Computed values

[transition-state theory on rev-vdW-DF2//r²SCAN+rVV10] amorphous SiO2 surface with an OH density of 4.1 nm⁻², reaction [C4H10O2Si]H* + MoO2Cl2 → [C4H10O2Si]MoO2Cl* + HCl at a full inhibitor layer of butyltrihydroxysilane (bound by Si(nBu)(OH)3 + H* → SiC4H11O2* + H2O; 2.8 per nm²), less one molecule per cell,, lateral cell area 1.45 nm², under 10 Pa of gas (remark: not checked against measurements; an unconfirmed saddle; one patch of a glass that a learned potential made; the slab has a lower form; with estimated vibrations): log10 of the first-order rate constant for reaction of the adsorbed species, in s⁻¹, at 400 °C = 8.5